Simulation summary

| Formula | Space group | Method | Remark | Ga2Te5–Ga2S5 mixing energy (C2/m endmembers as reference) [meV per atom] |
|---|---|---|---|---|
| Ga2Te4S | C2/m | SevenNet-0+D3(BJ) (machine-learned potential) | doubtful: the cell and its end members may not have kept one structure | 108.7 |